compound & symmetry & case & method & remark & result \\
\hline
o-HfO$_{2}$ & Pca2$_{1}$, No. 29 & F-on-O substitution, O sublattice position coordinated by 3 Hf atoms, mean separation 2.10 Å, total spin magnetization 0 μB (charge state +1), 1 μB (charge state 0) & HSE & one charge is never the lowest (negative U) & configuration-coordinate difference ΔQ between the q = +1 and q = 0 equilibrium geometries 2.84 amu^½ Å; maximum ionic displacement between the +1 and 0 charge states 0.23 Å \\
beta-Si$_{3}$N$_{4}$ & - & Se-on-N substitution, on N bonded to 3 Si at 1.73 Å on average, magnetization 1 μB per cell at charge +2 and 0 μB per cell at charge +1, not the lowest-energy form at charge +1 & r²SCAN & one charge would lose its carrier to a band & configuration-coordinate difference ΔQ between the q = +2 and q = +1 equilibrium geometries 1.11 amu^½ Å; maximum ionic displacement between the +2 and +1 charge states 0.14 Å \\
alpha-quartz SiO$_{2}$ & - & O vacancy next to a P-on-Si substitution, total magnetic moment 1 μB for q = +2 and 0 μB for q = +1, metastable configuration at q = +1 & r²SCAN & - & configuration-coordinate difference ΔQ between the q = +2 and q = +1 equilibrium geometries 2.35 amu^½ Å; maximum ionic displacement between the +2 and +1 charge states 0.32 Å \\
4H-SiC & - & Os-on-Si substitution, Si_k site, net magnetic moment 2 μB when the charge is +2 and 1 μB when it is +1 & HSE & - & configuration-coordinate difference ΔQ between the q = +2 and q = +1 equilibrium geometries 0.53 amu^½ Å; maximum ionic displacement between the +2 and +1 charge states 0.04 Å \\
diamond cubic Si & Fd-3m & interstitial Zn, net spin 1 μB at charge +1 and 0 μB at charge 0 & DD-r2SCAN & - & configuration-coordinate difference ΔQ between the q = +1 and q = 0 equilibrium geometries 0.27 amu^½ Å; maximum ionic displacement between the +1 and 0 charge states 0.01 Å \\